Calculated properties

DFT (PBEsol) predicts that CoPdSi<sub>2</sub> [No. 123] has a density of states N(E) averaged over approximately E<sub>F</sub> ± 0.2 eV of 0.705 states/eV per atom and a mean magnitude of the group velocity on the Fermi surface of 4.105 10⁵ m/s.
WC predicts that Cu<sub>3</sub>Ni [No. 221] (lattice parameters set to PtCu<sub>3</sub> values) (remark: doubtful) has a density of states N(E) averaged over approximately E<sub>F</sub> ± 0.2 eV of 0.596 states/eV per atom.
MS2 predicts that PtNiGe2 [P21/m] (+1.5% biaxial strain in the (001) plane) has a density of states N(E) averaged over approximately E<sub>F</sub> ± 0.2 eV of 0.318 states/eV per atom.
DFT (PBEsol) gives potassium tetrafluoropalladate(II) [No. 139] (-3% biaxial strain in (001), no Poisson relaxation) a density of states N(E) averaged over approximately E<sub>F</sub> ± 0.2 eV of 0.251 states/eV per atom.
revTPSS predicts that Au3In2Sn [C2/m] has a density of states N(E) averaged over approximately E<sub>F</sub> ± 0.2 eV of 0.293 states/eV per atom.
DFT (PBEsol) predicts that RuZrGe<sub>2</sub>Si<sub>2</sub> [No. 5] (uniaxial [010] strain of -1%) (remark: doubtful: the average over energy may be far from the value at the Fermi level itself, and can even change the other way) has a density of states N(E) averaged over approximately E<sub>F</sub> ± 0.2 eV of 0.236 states/eV per atom.
DFT (LDA) gives SnAu<sub>3</sub> [No. 225] (lattice parameters set to Au<sub>3</sub>Pb values) a density of states N(E) averaged over approximately E<sub>F</sub> ± 0.2 eV of 0.209 states/eV per atom and a mean magnitude of the group velocity on the Fermi surface of 11.34 10⁵ m/s.
DFT (PBEsol) gives V<sub>2</sub>O<sub>2</sub>Se [No. 109] (at 1.5 GPa) a density of states N(E) averaged over approximately E<sub>F</sub> ± 0.2 eV of 0.850 states/eV per atom, a spin polarization near the Fermi level of 20.50 % and a largest on-site spin moment of 1.078 μB.
DFT (LDA) gives rock-salt scandium monoarsenide [No. 225] ((001)-plane biaxial strain: +2%) a density of states N(E) averaged over approximately E<sub>F</sub> ± 0.2 eV of 0.139 states/eV per atom, an elastic strain energy of 11.17 meV atom⁻¹ and an average in-plane stress (σ<sub>xx</sub> + σ<sub>yy</sub>)/2 (tensile > 0) of 4.530 GPa.
rSCAN gives Cu<sub>2</sub>SrGe<sub>2</sub> [No. 139] a density of states N(E) averaged over approximately E<sub>F</sub> ± 0.2 eV of 0.300 states/eV per atom.
WC gives PdAu7 [Cmmm] a density of states N(E) averaged over approximately E<sub>F</sub> ± 0.2 eV of 0.309 states/eV per atom.
DFT (r2SCAN) predicts that Mo<sub>2</sub>Nb [No. 69] has a density of states N(E) averaged over approximately E<sub>F</sub> ± 0.2 eV of 0.512 states/eV per atom and a mean magnitude of the group velocity on the Fermi surface of 7.869 10⁵ m/s.
DFT (PBEsol) predicts that Sn<sub>2</sub>CuAg [No. 58] has a density of states N(E) averaged over approximately E<sub>F</sub> ± 0.2 eV of 0.335 states/eV per atom.
RPBE gives hexagonal close-packed elemental ruthenium a density of states N(E) averaged over approximately E<sub>F</sub> ± 0.2 eV of 0.869 states/eV per atom and a mean magnitude of the group velocity on the Fermi surface of 6.159 10⁵ m/s.
DFT (PBE) gives TaSiGe [No. 22] a density of states N(E) averaged over approximately E<sub>F</sub> ± 0.2 eV of 0.337 states/eV per atom.
optB88-vdW gives W<sub>4</sub>ZrN<sub>5</sub> [No. 87] (remark: doubtful) a density of states N(E) averaged over approximately E<sub>F</sub> ± 0.2 eV of 0.361 states/eV per atom.
DFT (PBEsol) predicts that ordered Sn<sub>0.1</sub>Si<sub>0.4</sub>Ge<sub>0.5</sub> [No. 160] (uniaxial [0001] strain of -1.6%) has a density of states N(E) averaged over approximately E<sub>F</sub> ± 0.2 eV of 0.062 states/eV per atom, an elastic strain energy of 2.668 meV atom⁻¹ and a stress along the uniaxial loading direction (positive for tension) of -2.331 GPa.
DFT (LDA) predicts that As<sub>2</sub>P<sub>5</sub>I<sub>3</sub> [No. 8] (remark: doubtful) has a density of states N(E) averaged over approximately E<sub>F</sub> ± 0.2 eV of 0.277 states/eV per atom.
DFT (PBE) predicts that MnCoPtNi [Pmmm] (-1.5% biaxial strain in the (001) plane) has a density of states N(E) averaged over approximately E<sub>F</sub> ± 0.2 eV of 1.052 states/eV per atom, a mean magnitude of the group velocity on the Fermi surface of 2.818 10⁵ m/s, a spin polarization near the Fermi level of 37.48 % and a largest on-site spin moment of 2.855 μB.
DFT (PBE) gives La2FeTiO6 [P4/mmm] (remark: doubtful) a density of states N(E) averaged over approximately E<sub>F</sub> ± 0.2 eV of 0.433 states/eV per atom, a spin polarization near the Fermi level of -24.01 % and a largest on-site spin moment of 1.974 μB.
DFT (PBEsol) predicts that tin antimonide [No. 53] (-3% biaxial strain in (001), no Poisson relaxation) (remark: doubtful: the k-mesh, or the interpolation on it, may be too coarse) has a density of states N(E) averaged over approximately E<sub>F</sub> ± 0.2 eV of 0.509 states/eV per atom.
DFT (LDA) gives NbO2 [P42/mnm] (on the lattice of VO2) a density of states N(E) averaged over approximately E<sub>F</sub> ± 0.2 eV of 0.491 states/eV per atom.
DFT (PBE) predicts that NiCo<sub>2</sub>Fe<sub>2</sub> [No. 160] ((0001)-plane biaxial strain: -4.5%) has a density of states N(E) averaged over approximately E<sub>F</sub> ± 0.2 eV of 1.124 states/eV per atom, a spin polarization near the Fermi level of -20.01 %, a largest on-site spin moment of 2.100 μB, an elastic strain energy of 64.79 meV atom⁻¹ and an average in-plane stress (σ<sub>xx</sub> + σ<sub>yy</sub>)/2 (tensile > 0) of -21.46 GPa.
DFT (PBEsol) gives MoGeNi [No. 107] a density of states N(E) averaged over approximately E<sub>F</sub> ± 0.2 eV of 0.719 states/eV per atom and a mean magnitude of the group velocity on the Fermi surface of 2.737 10⁵ m/s.